Simulation summary

We ran hybrid DFT (HSE06) on Bi2InTeSe3Cl (space group Cm) (remark: doubtful: it includes the strain energy of another functional's geometry) and found that its ΔH_mix relative to Bi2InSe4Cl (C2/m) and Bi2InTe4Cl (C2/m) is -4.890 meV per atom.